| Formula | System | Functional | Remark | Result |
|---|---|---|---|---|
| Cl-covered Cu(111) at a coverage of 1.5 Cl atoms/nm², starting from the clean surface | removal of one surface atom as Cu(g), 0.66 nm^2 surface supercell | RPBE//r²SCAN+rVV10 | not checked against measurements; an upper bound | energy cost of removal at the easiest site found, with any ligands abstracted from the surface 3.49 eV |
| gaseous PbBr2 | - | PBE0-D3(BJ) | - | dipole moment μ 4.11 D; energy of the highest occupied molecular orbital -7.81 eV; calculated E_gap (HOMO-LUMO) 4.61 eV; vibrational zero-point energy 2.9 kJ mol⁻¹; standard molar entropy at 298 K 335 J/(mol K); harmonic wavenumber of the strongest infrared band 207 cm-1 |